Simulation summary

1. InGaZnO4 in a low-density amorphous state at 4.75 g/cm³, Zn atom (bonded to 4 O; 2.61 Å from the defect) at interstitial H (charge +1; as a hydroxyl; nearest metals Zn at 2.5 Å, In at 2.6 Å, Ga at 2.6 Å, Zn at 2.6 Å and Zn at 2.8 Å): r2SCAN meta-GGA (remark: not checked against measurements; a learned potential made the glass; includes a lasting rearrangement of the glass; without the cell's charged background, about 0.2 eV higher per unit of positive charge; with the core hole its sign may differ) initial-state ΔBE(Zn 1s) vs. the Zn mean in the defect-free film 0.32 eV, ΔE_B(Zn 1s, initial state) with respect to the same site in the defect-free cell -0.18 eV
2. aqueous cleavage of the B-O bond of [B(OH)F2-OSiH3]⁻ (a cluster model of borosilicate glass) by water (helped by H3PO4), explicit solvation by 3 extra waters, 1 molar etchant, dissociative channel: r2SCAN-D4/SMD//B3LYP-D4 (remark: this method missed its lab check) Gibbs energy of activation at 25 °C taken as the largest increase from the reactants or any preceding minimum 64.5 kJ mol⁻¹, base-10 logarithm of the per-bond Eyring rate in s⁻¹ at 25 °C and an etchant concentration of 1 mol L⁻¹ 1.5
3. parallel-aligned WS2 bilayer undergoing in-plane interlayer translation from AbA BcB to AbA CaC registry, 0.5 GPa pressure applied perpendicular to the layers, first letter is the lowest site, anion sites in capitals: DFT-LDA (remark: not checked against measurements) 2D elastic stiffness c11 (single layer) 158.4 N/m, 2D elastic stiffness c12 (single layer) 32.1 N/m
4. prereaction complex for the ligand exchange GaF3(g) + Zn(C2H5)2(g) → Ga(C2H5)F2(g) + Zn(C2H5)F(g), spin-zero state: ωB97M-V//ωB97X-D3(BJ) (remark: not checked against measurements) relative enthalpy at 298 K (vs. separated reactants) -51.3 kJ mol⁻¹
5. pair of neutral Y and Pb atoms in vacuum, lowest state found, impact parameter b = 0, vs. E_cm: scalar-relativistic Hartree-Fock (remark: not checked against measurements) minimum interatomic separation R_min in a collision at 300 eV 0.994 Å, minimum interatomic separation R_min in a collision at 1000 eV 0.739 Å, minimum interatomic separation R_min in a collision at 3000 eV 0.535 Å
6. one Bi atom on free-standing monolayer 1T-HfSe2 with one Se vacancy in the upper face, where it lands from below: r2SCAN+rVV10 (remark: this method missed its lab check) out-of-plane position relative to the sheet centre plane -3.36 Å
7. Al2O3/SiO2 on a (001)-oriented silicon substrate, Al atom (bonded to 5 O at 1.73 to 2.13 Å; 0.2 Å into the amorphous SiO2 from the SiO2/Al2O3 interface nearest the channel's lower face) in a stack: r2SCAN ΔSCF on HSE06 geometries (remark: atoms' shifts narrowly missed their lab check; one small model of the interface; the frozen core made Al's shifts 12% off in test molecules; includes this model's interface dipole) E_B − ⟨E_B⟩ for Al 2p (average taken inside the amorphous Al2O3) 0.09 eV
8. SiH4* on Si-terminated C54-TiSi2(111) precovered by Br* at 8.8 nm⁻², slab area 1.36 × 10⁻¹⁴ cm² per cell: rev-vdW-DF2 (remark: the surface itself rearranges; the layer rearranges into a lower form than its reference; the layer has a lower arrangement that the search missed; the search may have missed a lower arrangement of the layer; may include a further rebuilding of the surface; the layer is metastable) adsorbate net charge from Bader charge analysis 0.00 e, change in work function due to adsorption 0.00 eV, harmonic ν_max of the adsorbate 2181 1/cm
9. Al/Ti co-doped HfO2 (12.5/6.25 cat.%, antipolar o-phase, Pbca) with 3.12% of its O sites vacant for charge balance, fully relaxed Hf26Al4Ti2O62 supercell, one special quasi-random structure: r2SCAN+rVV10 (remark: not checked against measurements) minimum pseudocubic lattice parameter 4.942 Å, pseudocubic lattice parameter b_pc, with a_pc ≤ b_pc ≤ c_pc 5.003 Å, maximum pseudocubic lattice parameter 5.150 Å
10. monoclinic HfO2 in P21/c, Re on Hf's site, in its lowest form at each charge: DD-r2SCAN (remark: the supercell may bias an open shell's anisotropy; not checked against measurements) minimum eigenvalue of the elastic dipole tensor P(q = -1), electron chemical potential at the VBM (positive for a defect that expands the host) -4.3 eV, middle eigenvalue of the elastic dipole tensor, charge state -1, E_F at the valence band maximum (positive for lattice expansion) 3.1 eV, maximum principal elastic dipole, charge -1, E_F − E_VBM = 0 (positive for expansion) 6.9 eV
11. a-SiO2 functionalized with OH at 4.1 groups/nm², N atom (in a molecule with no bond to the surface; bonded to H and 2 C) of intact adsorbed imidazole, 0.69 nm⁻² coverage: PBEsol ΔSCF on r2SCAN+rVV10 geometries (remark: its lab check passed, but had no case like this; one small patch, and a learned potential made the glass; the surface is metastable, as it has a lower form) N 1s binding energy (referenced to the vacuum level of the adsorbate-free surface, calibrated to one measured line) 406.48 eV
12. inward diffusion of O at the Ni-terminated δ-Ni2Si(100) surface, axes b < a < c, the most weakly bound atom of an adsorbed layer of 5.7 O atoms/nm² (3 per cell), with the others left on the surface, from its most stable site up to 2.15 Å deep to that 2.15 to 4.3 Å deep: rev-vdW-DF2 (remark: not checked against measurements; a whole plane shifted sideways, so it may depend on the slab's size) overall energy barrier without zero-point correction 2.16 eV, zero-point energy (ZPE) contribution to the activation barrier -0.02 eV, ν_0(300 °C) 5.9e+12 s⁻¹
13. amorphous In-Ga-Zn oxide (In:Ga:Zn = 1:1:2), Zn atom (neighbours O at 2.02, 2.04, 2.04 and 2.13 Å; H at 1.67 Å; nearest metal Zn at 2.82 Å; 1.66 Å from the defect) at interstitial H (charge -1; as H on metal; nearest metals Zn at 1.7 Å, In at 1.9 Å, Zn at 2.3 Å, Zn at 2.9 Å and Ga at 3.1 Å): r2SCAN ΔSCF (remark: not checked against measurements; a learned potential made the glass; usually not the lowest form at this charge; includes a lasting rearrangement of the glass; without the cell's charged background, about 0.2 eV higher per unit of positive charge) XPS chemical shift ΔE_b of the Zn 2p level relative to its mean in the defect-free film -0.09 eV
14. the gas-phase dissociative electron attachment e⁻ + PbMe4 → PbMe3 + CH3⁻: ωB97M-V//ωB97X-D3(BJ) (remark: not checked against measurements) 0 K thermochemical threshold energy 2.42 eV
15. planar-constrained hexagonal h-AlN with 12.5% of the cations replaced by Ca and 12.5% by Hf, fully relaxed Al36Ca6Hf6N48 supercell, one special quasi-random structure: DFT (PBEsol) (remark: not checked against measurements) ΔE vs. wurtzite (B4) 126.4 meV per formula unit
16. SiH2Cl2 on the 0.5 ML threefold-O (2×1) precovered Mo(110) surface, coverage 0.89 per nm², reacted: split into SiH2Cl (on O) and Cl (on Mo), 1 Si-Cl bond opened: vdW-DF2 (remark: not checked against measurements; other products may be lower) adsorption energy with surface reaction, referenced to the gas-phase molecule (exothermic negative) -1.38 eV